Q: What does r2SCAN meta-GGA give for Ti2VMo2 (R-3m, No. 166)?
A: The average volume per atom is 15.4 Å³/atom.

Task: estimate the rVV10 result for In2GaSe3 (C2/m, No. 12).
Answer: bulk modulus B 27 GPa

Q: What does vdW-DF-C09 give for ZrSnPtS6 (Cm, No. 8)?
A: The average volume per atom is 20.6 Å³/atom.

Task: estimate the rVV10+SOC result for L10 AuCu (P4/mmm, No. 123) (uniaxial strain ∥ [110]: +1%) (remark: without LO-TO splitting).
Answer: top zone-centre optical mode 185 cm^-1

Q: What does DFT-LDA give for Ti2Al (Immm, No. 71)?
A: The calculated electronic band gap is 0.00 eV.

Q: What does DFT (PBEsol) give for ordered Mg0.25Zn0.75O (I4/mmm, No. 139)?
A: The average volume per atom is 9.6 Å³/atom.

Task: estimate the r2SCAN meta-GGA result for MoCoRh5Al (Pmmm, No. 47).
Answer: mean density of states in a window of roughly ±0.2 eV centred on EF 0.636 states/eV per atom

Task: estimate the SevenNet-l3i5 (machine-learned potential) result for La2Rh4CuNiB2 (I4/mmm, No. 139).
Answer: formation energy from the elements -0.56 eV/atom